Computed values

Calculations on Sn3TiBa4Si12O36 in No. 149 with r2SCAN shifted to the HSE06 gap yield a refractive index at 589 nm (across c) of 1.67 and a refractive index at 589 nm (along c) of 1.66.